Q: What does HSE06 with a spin-orbit shift give for the 2D heterostructure BiTeBr/PbI2?
A: The theoretical bandgap of PbI2 is 2.450 eV and the theoretical bandgap of BiTeBr is 1.226 eV.

Task: estimate the HSE06 with a spin-orbit shift result for the 2D heterostructure HfSe2/BiTeI.
Answer: theoretical bandgap of BiTeI 0.974 eV and theoretical bandgap of HfSe2 1.132 eV

Q: What does HSE06 with a spin-orbit shift give for GaTe on PbI2?
A: The theoretical bandgap of PbI2 is 2.450 eV and the theoretical bandgap of GaTe is 2.105 eV.

Q: What does HSE06 with a spin-orbit shift give for the 2D heterostructure WTeSe/Bi2Se3 (remark: unreliable, as it has next to no gap)?
A: The theoretical bandgap of Bi2Se3 is 0.792 eV and the theoretical bandgap of WTeSe is 1.493 eV.

Task: estimate the HSE06 with a spin-orbit shift result for HfSSe on Bi2Te2S.
Answer: theoretical bandgap of Bi2Te2S 0.576 eV and theoretical bandgap of HfSSe 1.411 eV

Q: What does HSE06 with a spin-orbit shift give for the 2D heterostructure MoTeSe/PbI2?
A: The theoretical bandgap of PbI2 is 2.450 eV and the theoretical bandgap of MoTeSe is 1.592 eV.

Q: What does HSE06 with a spin-orbit shift give for the 2D heterostructure GeSe/PbI2?
A: The theoretical bandgap of PbI2 is 2.450 eV and the theoretical bandgap of GeSe is 1.819 eV.

Task: estimate the HSE06 with a spin-orbit shift result for GaTe on BiTeI.
Answer: theoretical bandgap of BiTeI 0.974 eV and theoretical bandgap of GaTe 2.105 eV